First-principles data

Task: estimate the DFT-HSE06 result for W2Ta (Cmcm).
Answer: lowest ω_opt(Γ) (< 0 if imaginary) 125.1 cm⁻¹

Task: estimate the DFT-HSE06 result for ZnMgS2 (Pna21) ((001) biaxial strain, ε = -0.5%).
Answer: calculated bandgap energy 4.05 eV

Task: estimate the r2SCAN+D3(BJ)-ATM result for MgRb2CsBr5 (Immm).
Answer: enthalpy of formation -2.09 eV per atom

Task: estimate the MACE-MPA-0 (machine-learned potential) result for Zn2Cd3Mg3O8 (P4mm).
Answer: volume per atom 11.5 Å3/atom

Task: estimate the DFT-r2SCAN result for GeSnO4 (Cmmm).
Answer: volumetric mass density 6.593 g/cm^3, average nearest-neighbor distance 1.924 angstrom, lattice parameter a 6.437 angstrom, b 6.551 angstrom, cell length c 3.050 angstrom and average distance from the Sn site to its 6 nearest neighbors 2.046 angstrom

Task: estimate the r2SCAN+rVV10 result for PdTi2Zr (P4/mmm).
Answer: density of states N(E) averaged over approximately EF ± 0.2 eV 0.944 states/eV per atom, mean Fermi velocity ⟨vF⟩ 2.895 10⁵ m/s, intraband plasma frequency ωp (isotropic average) 3.885 eV, basal-plane Drude plasma energy ħω_p 4.236 eV, bare c-axis plasma frequency ωp,c 3.067 eV and direction-averaged ρλ 11.50 10⁻¹⁶ Ω m²

Q: What does vdW-DF2 give for AgW2Ta2 (I4/mmm) (remark: doubtful: it relaxed to a cell whose proportions differ from the given one's by over 8%)?
A: The density of states N(E) averaged over approximately EF ± 0.2 eV is 1.023 states/eV per atom.

Q: What does DFT-r2SCAN give for Ga2ZnSc3 (P4/mmm)?
A: The bulk resistivity × MFP, c direction is 35.88 10⁻¹⁶ Ω m².

Q: What does DFT-r2SCAN give for PdGaO2 (P63/mmc)?
A: The bulk resistivity at room temperature is 5.6 micro-ohm cm.

Task: estimate the DFT-PBEsol result for Sc4NiPt3Sb4 (P-43m).
Answer: K0 122 GPa

Task: estimate the MACE-MPA-0 (machine-learned potential) result for Cd3Mg2S4Se (R3m) ((10-10) biaxial strain, ε = -0.75%).
Answer: volume per atom 25.6 Å3/atom

Task: estimate the DFT-PBEsol result for Hg3Cd2Te5 (R3m).
Answer: enthalpy of formation -0.24 eV per atom

Q: What does DFT-HSE06 give for ZnAu2Sr2Si5 (Amm2) (uniaxially strained by -1% along [100])?
A: The calculated bandgap energy is 0.00 eV.

Q: What does DFT-PBEsol give for Al2Ga3As5 (Imm2) (remark: without LO-TO splitting)?
A: The maximum zone-center phonon frequency (no LO-TO splitting) is 359 cm⁻¹.

Q: What does DFT-PBEsol give for MgCN2 (R-3m)?
A: The static k value is 8.5.

Q: What does DFT-PBEsol give for hexagonal TiB2 (uniaxially strained by -1.5% along [11-20])?
A: The lowest ω_opt(Γ) (< 0 if imaginary) is 522.3 cm⁻¹.

Task: estimate the DFT-r2SCAN result for Ag2KPO3S (Cm) (at the lattice parameters of KNa2PO3S).
Answer: lowest ω_opt(Γ) (< 0 if imaginary) 25.61 cm⁻¹, one-third of the trace of the high-frequency dielectric tensor 3.909 and directionally averaged long-wavelength refractive index 1.977

Task: estimate the M11-L result for AgAuZr2 (Pmm2).
Answer: density of states N(E) averaged over approximately EF ± 0.2 eV 1.099 states/eV per atom and mean Fermi velocity ⟨vF⟩ 3.086 10⁵ m/s

Task: estimate the DFT-HSE06 result for ZrZnCu2Se4 (I-42m) (shear strain of +1.5% between the [001] and [100] directions).
Answer: calculated smallest direct gap 1.807 eV

Task: estimate the MS2 result for AlGaPSb (Pmm2).
Answer: calculated bandgap energy 0.63 eV

Task: estimate the DFT-r2SCAN result for Sc4AsS4 (I4/m).
Answer: volume per atom 20.2 Å3/atom

Task: estimate the DFT-r2SCAN result for SnSi4C5 (I-4m2).
Answer: polycrystalline shear modulus in the Voigt-Reuss-Hill approximation 168.3 GPa, modulus of elasticity (Hill average) 396.7 GPa, stiffness matrix element C11 470.1 GPa, stiffness matrix element C12 22.64 GPa and stiffness matrix element C13 126.4 GPa

Q: What does PET-OMat-S (machine-learned potential) give for Ni4YGe (Cmmm)?
A: The lowest ω_opt(Γ) (< 0 if imaginary) is 102.6 cm⁻¹.

Q: What does HSE06+D3 give for SnZrBr8 (P2) (remark: without LO-TO splitting)?
A: The maximum zone-center phonon frequency (no LO-TO splitting) is 287 cm⁻¹.